First-principles data

Sb2Ga2STeSe4 (space group No. 8) by r2SCAN+D3(BJ) => average bond length from Se to its 2 closest atoms 2.639 Å, average bond length from Te to its 2 closest atoms 2.681 Å